compound, symmetry, theory, ΔHf [eV atom⁻¹]
orthorhombic AlFe3Pt2, Cmmm, r²SCAN+rVV10, -0.4
tetragonal AgCl2Cs, I-4m2, r²SCAN+rVV10, -1.5